DFT results

formula, case, theory, remark, surface formation energy [J/m2]
L21 ScCu2Ga, "(110)-oriented surface, 10.8 Å film", HISS, doubtful: it includes the strain energy of another functional's geometry, 1.6